First-principles data

Task: estimate the r2SCAN meta-GGA result for Y2Hf2N3 [C2/m, monoclinic].
Answer: elastic constant (C44) 128 GPa, elastic constant (C55) 107 GPa, elastic constant (C66) 120 GPa, elastic constant (C15) 49.6 GPa, elastic constant (C25) -4.3 GPa and elastic constant (C35) 15.3 GPa